| formula | space group | case | theory | calculated surface band gap [eV] |
|---|---|---|---|---|
| Ru2Ge3 | Pbcn, no. 60 | (010) surface plane, terminated by 2 Ge over 2 Ru | r2SCAN | 0.00 |
| NaEu(C2O4)(SO3)·3H2O | P-1 | (110) surface, ending in O (out of OH2) over H, OS, O, 2 H (out of OH2) and H | r²SCAN+rVV10 | 0.00 |
| URbO3Cl | P2_1/m, no. 11 | (100) surface plane, terminated by Rb over O | r2SCAN | 1.93 |
| ZrF4 | P21/c | (010) surface, ending in 2 F over ZrF | r2SCAN | 5.99 |
| YVO4 | I41/amd | (110) surface, ending in 2 O over YV | r2SCAN | 3.01 |
| ZnS | P63mc | (11-20) surface, ending in ZnS over ZnS | r2SCAN | 2.71 |
| CuGeO3 | P21/c | (10-2) surface, ending in O over CuGeO | r2SCAN | 1.19 |
| HgAg2GeS4 | Pc, no. 7 | (010) surface plane, terminated by 2 S over AgHg | r2SCAN | 0.87 |